{"formula": "ordered AuGa1.5Al0.5P3", "sg": "Cm", "xc": "PET-OMat-S (machine-learned potential)", "remark": "without LO-TO splitting", "highest phonon wavenumber at q = 0 (without LO–TO splitting) [cm^-1]": 432}
{"formula": "PbRuO3", "sg": "R3m", "case": "on the lattice of PbZrO3", "xc": "WC", "density of electronic states g(E) within roughly 0.2 eV on either side of the Fermi level [states/eV per atom]": 0.552, "degree of spin polarisation around EF [%]": -24.30, "maximum site-projected spin moment [μ_B]": 1.305}
{"formula": "ScGaO3", "sg": "Pnma", "case": "+1.5% uniaxial strain along [001]", "xc": "DFT-PBE", "longest Ga bond length in the first coordination shell [Å]": 2.056, "mean transverse strain ε_trans [%]": -0.491}
{"formula": "CuInF4", "sg": "R-3m", "xc": "DFT-PBEsol", "cell parameter a [Å]": 3.791, "lattice constant c [Å]": 17.58, "volumetric mass density [g cm⁻³]": 5.792, "mean NN distance [Å]": 2.192}
{"formula": "B3N2P", "sg": "Imm2", "case": "+0.8% uniaxial strain along [100]", "xc": "DFT-PBE", "remark": "doubtful", "mh* (harmonic average over directions) [mₑ]": 0.381}
{"formula": "CrFeAlSb", "sg": "P2_1", "xc": "DFT-r2SCAN", "remark": "doubtful: the average over energy may be far from the value at the Fermi level itself, and can even change the other way", "density of electronic states g(E) within roughly 0.2 eV on either side of the Fermi level [states/eV per atom]": 0.501, "degree of spin polarisation around EF [%]": -19.30}
{"formula": "Ba2InSbO6", "sg": "P4/mmm", "xc": "HSEsol", "remark": "doubtful: the step to a band edge, which was taken from another method's bands, may not hold here", "calculated Eg^dir [eV]": 2.533}
{"formula": "VTa2NbC4", "sg": "Pmm2", "case": "-2.25% uniaxial strain along [100]", "xc": "PET-OMAD-S (machine-learned potential)", "volume per atom [Å³/atom]": 10}
{"formula": "BaTiGe", "sg": "P4/nmm", "case": "+1.6% biaxial strain in the (001) plane", "xc": "DFT-PBE", "density of electronic states g(E) within roughly 0.2 eV on either side of the Fermi level [states/eV per atom]": 1.402, "strain energy per atom [meV atom⁻¹]": 3.460, "direction-averaged in-plane stress σip (positive for tension) [GPa]": 1.092}
{"formula": "PtPdSi2", "sg": "P2_1/m", "case": "-3% biaxial strain in the (001) plane, other dimensions held", "xc": "DFT-PBEsol", "mean NN distance [Å]": 2.395, "min. Si–1NN distance [Å]": 2.383, "longest Si bond length in the first coordination shell [Å]": 2.710}
{"formula": "SnCuO2", "sg": "P4mm", "case": "at 4 GPa", "xc": "PBE+D3(BJ)", "cell parameter a [Å]": 3.879, "lattice constant c [Å]": 3.570, "volumetric mass density [g cm⁻³]": 6.622, "mean NN distance [Å]": 2.037, "average nearest-neighbor distance at the 4-coordinate Cu site [Å]": 1.965}
{"formula": "Co3Pd3In2Bi2", "sg": "Pmm2", "xc": "PET-OMat-S (machine-learned potential)", "E_form [eV per atom]": 0.1}
{"formula": "BaSn3O4", "case": "sheet", "xc": "vdW-DF-cx", "remark": "doubtful", "ionization potential [eV]": 5.0}
{"formula": "HfTiZr2O8", "sg": "I-42m", "case": "+2.25% biaxial strain in the (001) plane, other dimensions held", "xc": "DFT-PBEsol", "remark": "without LO-TO splitting", "highest phonon wavenumber at q = 0 (without LO–TO splitting) [cm^-1]": 702}
{"formula": "YScInN3", "sg": "I4mm", "case": "+1% biaxial strain in the (100) plane", "xc": "WC", "remark": "doubtful", "me* [mₑ]": 0.28}
{"formula": "InGaCuO4", "sg": "R3m", "xc": "DFT-PBEsol", "volume per atom [Å³/atom]": 12}
{"formula": "CdHg5Te6", "sg": "C2", "case": "+3% biaxial strain in the (001) plane", "xc": "DFT-PBE", "cell parameter a [Å]": 22.66, "cell length b [Å]": 4.979, "lattice constant c [Å]": 7.851, "volumetric mass density [g cm⁻³]": 7.396, "mean NN distance [Å]": 2.744, "min. Cd–1NN distance [Å]": 2.841}
{"formula": "ordered CdSe0.5Te0.5", "sg": "P3m1", "xc": "bond-order (force field)", "remark": "without LO-TO splitting", "highest phonon wavenumber at q = 0 (without LO–TO splitting) [cm^-1]": 215}
{"formula": "K2ZrWS6", "sg": "P4/mmm", "xc": "DFT-r2SCAN", "density of electronic states g(E) within roughly 0.2 eV on either side of the Fermi level [states/eV per atom]": 0.347}
{"formula": "delafossite CuYO2", "sg": "R-3m", "case": "+4.5% shear strain between [0001] and [1-100]", "xc": "DFT-PBEsol", "me* [mₑ]": 0.66}
{"formula": "Ge5C", "sg": "P3m1", "xc": "DFT-PBEsol", "volumetric mass density [g cm⁻³]": 5.396, "mean NN distance [Å]": 2.230, "cell parameter a [Å]": 3.774, "lattice constant c [Å]": 9.359, "average nearest-neighbor distance at the 4-coordinate C site [Å]": 2.184}
{"formula": "ordered Ge0.25Sn0.75S1.25Se0.75", "sg": "Pm", "case": "+1.6% biaxial strain in the (001) plane", "xc": "optB88-vdW", "me* [mₑ]": 0.14}
{"formula": "NbZrTi2O8", "sg": "I-4m2", "xc": "DFT-r2SCAN", "density of electronic states g(E) within roughly 0.4 eV on either side of the Fermi level [states/eV per atom]": 0.118, "degree of spin polarisation around EF [%]": 45.56, "maximum site-projected spin moment [μ_B]": 0.652}
{"formula": "Ir3Co", "sg": "Cmmm", "xc": "DFT-PBEsol", "cell parameter a [Å]": 5.308, "cell length b [Å]": 7.488, "lattice constant c [Å]": 2.677, "volumetric mass density [g cm⁻³]": 19.84, "mean NN distance [Å]": 2.654, "min. Co–1NN distance [Å]": 2.654}
{"formula": "WMo2N3", "sg": "P-3m1", "case": "+2% uniaxial strain along [0001], other dimensions held", "xc": "DFT-PBEsol", "density of electronic states g(E) within roughly 0.4 eV on either side of the Fermi level [states/eV per atom]": 0.485, "strain energy per atom [meV atom⁻¹]": 9.371, "uniaxial stress (tension positive) [GPa]": 15.02}
{"formula": "NbTiReWS8", "sg": "Pmm2", "xc": "PET-OMat-S (machine-learned potential)", "remark": "doubtful: it includes the strain energy of another functional's geometry", "E_form [eV per atom]": -0.8}
{"formula": "SrPbHf2O6", "sg": "Fm-3m", "xc": "SevenNet-l3i5 (machine-learned potential)", "longitudinal wave velocity of the polycrystalline aggregate [km/s]": 5.713, "transverse sound velocity vt of the polycrystalline aggregate [km/s]": 3.207, "θD^el [K]": 437.9}
{"formula": "TaWS4", "case": "two-dimensional (2D) nanosheet, -1.5% biaxial strain in its plane", "xc": "DFT-PBE", "density of electronic states g(E) within roughly 0.2 eV on either side of the Fermi level [states/eV per atom]": 0.439, "strain energy per atom [meV atom⁻¹]": 7.847, "mean in-plane 2D stress (positive = tensile) [N/m]": -2.603}
{"formula": "Cu2NiSe3", "sg": "P-6m2", "xc": "DFT-PBE", "cell parameter a [Å]": 3.987, "lattice constant c [Å]": 17.37, "volumetric mass density [g cm⁻³]": 5.871, "mean NN distance [Å]": 2.364}
{"formula": "MgGeO3", "sg": "R32", "xc": "DFT-PBE", "remark": "doubtful: it includes the strain energy of another functional's geometry", "E_form [eV per atom]": -2.0, "experiment": "MgGeO3 (phase not stated): formation enthalpy = -1208.3 kJ/mol (298 K)"}
{"formula": "BiNbSe4", "sg": "P2/m", "case": "+4.5% biaxial strain in the (100) plane", "xc": "PBE+D3(BJ)", "density of electronic states g(E) within roughly 0.2 eV on either side of the Fermi level [states/eV per atom]": 0.231, "strain energy per atom [meV atom⁻¹]": 32.74, "direction-averaged in-plane stress σip (positive for tension) [GPa]": 4.505}
{"formula": "GeSi2", "sg": "P-3m1", "xc": "Tersoff (force field)", "remark": "without LO-TO splitting", "highest phonon wavenumber at q = 0 (without LO–TO splitting) [cm^-1]": 519}